DFT results

When solid-phase Y(C17H29)(C8H8) (molecular crystal, space group P21/c, 4 formula units per primitive cell) is calculated with rev-vdW-DF2, the average Y-C bond distance is 2.582 Å, the min. intermol. H-H dist. is 2.09 Å, the nearest C–H distance between neighboring molecules is 2.76 Å and the min. intermol. C-C dist. is 3.35 Å.